{"formula": "Tl₃YCl₆", "sg": "C2, No. 5", "xc": "r2SCAN+rVV10", "Tl 6s electron count per atom (filled states)": 1.9, "band center ε_6s − E_VBM of occupied Tl states [eV]": -2.87, "Tl 6p electron count per atom (filled states)": 0.7, "Y 4d electron count per atom (filled states)": 1.6, "Cl 3p electron count per atom (filled states)": 5.4, "band center ε_3p − E_VBM of occupied Cl states [eV]": -1.73}
{"formula": "C₁₂H₈CoN₄", "sg": "C2/c, No. 15", "xc": "r2SCAN+rVV10", "Co 3d electron count per atom (filled states)": 7.3, "band center ε_3d − E_VBM of occupied Co states [eV]": -2.15, "C 2p electron count per atom (filled states)": 2.8, "band center ε_2p − E_VBM of occupied C states [eV]": -5.30, "N 2p electron count per atom (filled states)": 3.5, "band center ε_2p − E_VBM of occupied N states [eV]": -5.06}
{"formula": "PbTiO3-type Bi₂ZnVO₆", "xc": "r2SCAN+U shifted to the HSE06 gap", "real part of the refractive index at 589 nm with the electric field perpendicular to c": 2.44, "index of refraction for c-polarized light (589 nm)": 2.35}
{"formula": "Mg2CoF6", "sg": "R3", "xc": "r2SCAN+U", "ratio of bulk modulus to shear modulus": 1.87, "vl [km s⁻¹]": 5.79, "transverse sound velocity [km s⁻¹]": 3.23, "average sound velocity [km s⁻¹]": 3.60, "T_Debye [K]": 468, "κL,min [W/(m K)]": 1.3}
{"formula": "La₃MnC₃", "sg": "Cmcm, No. 63", "xc": "r2SCAN", "La 5d electron count per atom (filled states)": 2.0, "La 4f electron count per atom (filled states)": 0.2, "occupied La 4f band center relative to the Fermi level [eV]": -2.05, "Mn 3d electron count per atom (filled states)": 5.7, "occupied Mn 3d band center relative to the Fermi level [eV]": -2.68, "C 2p electron count per atom (filled states)": 3.2}
{"formula": "Hf5TaFe6", "sg": "Cmmm", "xc": "r2SCAN with spin–orbit coupling", "magnetocrystalline anisotropy K [MJ/m³]": 2.29, "magnetocrystalline anisotropy (MCA) [meV per magnetic atom]": 0.43}
{"formula": "PrSm₃S₆", "sg": "P2₁/m, No. 11", "xc": "r2SCAN+rVV10", "energy separation between the two highest valence bands [eV]": 0.36}
{"formula": "CrRhIr₂", "sg": "Amm2, No. 38", "xc": "r2SCAN", "average volume of chromium atoms by Bader partitioning [Å^3]": 9.0, "average volume of rhodium atoms by Bader partitioning [Å^3]": 14.0, "average volume of iridium atoms by Bader partitioning [Å^3]": 15.8}